Computed values

1. LiVO3 (P-1): r2SCAN+U volume 12.2 Å³/atom
2. LaPdGe2 (Cmcm): r2SCAN volume 21.2 Å³/atom
3. Zn2AuScO4 (P-3m1): r2SCAN density 7.09 g/cm³, energy above competing phases 13 meV/atom, cohesive energy 4.75 eV/atom
4. CaCdIn(OH)S3 (R-3m), (0001) surface: r2SCAN semilocal ionisation energy 7.17 eV, semilocal electron affinity 5.38 eV
5. Ni(HNO3)(NO3)2 (Pc), scheme: MBD-FI, parts: layers: HSE06+MBD-FI (on r2SCAN+U+rVV10's structures) exfoliation energy in HSE06+MBD-FI 5.4 meV/Å²
6. MgNiPdIn (110) (F-43m): r2SCAN (remark: on (110), next to Ni) energy of H2's fragments side by side in r2SCAN -0.54 eV
7. SnGeClF3 (Aem2): r2SCAN+rVV10 magnetic moment 0.00 μB/atom
8. BiAlSnO6 (P42nm): HSE06 calculated band gap 2.03 eV